Q: What does DD-PBE0 on HSE06 geometries give for N on O's site next to Y on La's site in hexagonal La2O3 in P-3m1 (charge 0, spin 1/2, on the O site with 6 La at a mean 2.73 Å, about Cs symmetry, nucleus: La with 6 O at 2.35 to 2.73 Å and 1 N at 2.87 Å, 2.87 Å from the atom with the most spin)?
A: The ∫(ρ↑ − ρ↓) dV over the atom's Voronoi cell is -0.001 electrons.